Calculated properties

r2SCAN, harmonic predicts that Zr6C5 [C2/m] (element: C) has an RMS displacement of C along one axis at 298 K (r2SCAN) of 0.062 Å. PBEsol predicts that BaGa2SiS6 [P1] (temperature: 300, grain: 20) has a phonon thermal conductivity κph in the best heat-conducting direction at room temperature (Boltzmann transport, PBEsol functional) of 1.11 W/m·K, an orientation-averaged κph at room temperature with all elements monoisotopic, from PBEsol Boltzmann transport of 1.02 W/m·K, a four-phonon scattering fraction for heat-carrying phonons at room temperature (BTE, PBEsol) of 13.6 %, a mean free path at which the normalised cumulative κph reaches 0.5 at room temperature in PBEsol BTE calculations of 17.7 nm, a phonon thermal conductivity in the a direction at room temperature from the BTE with PBEsol force constants of 0.93 W/m·K and a κph,b (300 K, PBEsol BTE) of 1.06 W/m·K. PBEsol predicts that the (10-11) surface of LaMg2P2 [P-3m1] has a surface energy of 0.8 J/m2. r2SCAN, harmonic gives Ho6WO12 [R-3] a highest r2SCAN phonon frequency of 803 cm-1, a DFT (r2SCAN) frequency of the lowest-lying period-doubling lattice mode (imaginary taken as negative) of 56 cm-1, an upper-to-lower edge frequency ratio of the lowest phonon band gap (r2SCAN, 1 if no gap) of 1.14 and a CV per unit volume at 298 K (r²SCAN, harmonic) of 2.473 MJ/(m³·K).